DFT results

Co2AlSi2 in No. 164 | MS-PBEl | DOS near EF (about ±0.4 eV): 0.326 states/eV per atom